Computed values

Formula; Symmetry; Method; Result
Hf2Sn2S5Se3; P3m1; TM; calculated electronic band gap 0.7 eV
Ca2Al2Te5; P-3m1; PBEsol+D3(BJ); calculated electronic band gap 0.4 eV
BaSr2CaTe4; P2/m; MACE-MPA-0 (machine-learned potential); lowest q = 0 optical phonon frequency ν_opt (minus sign if imaginary) 47.90 cm⁻¹
TaPt2S3Se3; Cm; r2SCAN+D3(BJ); "shortest Ta nearest-neighbour distance 2.329 Å; maximum first-shell Ta–neighbour separation r_max 3.033 Å"